First-principles data

HISS predicts that a Ge dangling bond (backed by two Si and one Ge) with N in place of the Ge near the interface of SiO2 on relaxed Si0.5Ge0.5(001) (z = 0.5 Å into Si0.5Ge0.5, with z = 0 at interface 2) (remark: one site in one model; the same calculation in HSE06 missed its lab check) has an E_t − E_v (0/-1), Si0.5Ge0.5 of 1.08 eV.